Computed values

compound  space group  system  functional  surface energy per unit area [J m-2]
Sc3TiN3  Cm  (201)-oriented surface  r2SCAN  1.85
Ba2AuP  Fm-3m  (331)-oriented surface  r2SCAN+rVV10  0.69